[r2SCAN meta-GGA] HfVMo (space group Imma): C11 = 292 GPa, C12 = 135 GPa, C13 = 156 GPa, C22 = 245 GPa, C23 = 147 GPa, C33 = 249 GPa